When B2 CoGa (-1% uniaxial strain parallel to [001]) is calculated with WC (remark: doubtful: the average over energy may be far from the value at the Fermi level itself, and can even change the other way), the density of states within about 0.2 eV of the Fermi energy is 0.692 states/eV per atom and the mean carrier speed at the Fermi energy is 2.687 10⁵ m/s.

When YAg₃Ge (space group P4mm) is calculated with WC, the density of states within about 0.2 eV of the Fermi energy is 0.529 states/eV per atom.

When La₂PtPdP₂ (space group P6̄m2) (+2% biaxial (0001) strain at constant perpendicular cell length) is calculated with hybrid DFT (HSE06), the density of states within about 0.2 eV of the Fermi energy is 0.158 states/eV per atom, the energy relative to the unstrained structure is 14.47 meV per atom and the average in-plane normal stress (+ tensile, − compressive) is 5.508 GPa.

We ran optB86b-vdW on LaScSe₂ (space group R3m) and found that its density of states within about 0.2 eV of the Fermi energy is 0.451 states/eV per atom and its mean carrier speed at the Fermi energy is 3.121 10⁵ m/s.

When ordered Zr₂Se₀.₅S₀.₅ (space group P6̄m2) is calculated with revTPSS (remark: doubtful: the average over energy may be far from the value at the Fermi level itself, and can even change the other way), the density of states within about 0.2 eV of the Fermi energy is 0.523 states/eV per atom.

We ran HISS on PtAl4 (space group R-3m) and found that its density of states within about 0.2 eV of the Fermi energy is 0.272 states/eV per atom.

We ran DFT (LDA) on NbZr₂C (space group Cmcm) (+3% biaxial (010) strain at constant perpendicular cell length) and found that its density of states within about 0.2 eV of the Fermi energy is 0.981 states/eV per atom.

We ran DFT-PBEsol on Sc₃Ru₂Ga (space group P4/mmm) and found that its density of states within about 0.2 eV of the Fermi energy is 0.496 states/eV per atom, its GH is 60.86 GPa, its polycrystalline Young's modulus (Hill) is 157.0 GPa, its single-crystal elastic constant C11 is 227.4 GPa, its single-crystal elastic constant C12 is 78.88 GPa and its single-crystal elastic constant C13 is 87.36 GPa.